{"formula": "BaCu2P4", "sg": "Fddd", "xc": "DFT-LDA", "remark": "doubtful: it includes the strain energy of another functional's geometry", "formation energy per atom [eV per atom]": -0.23}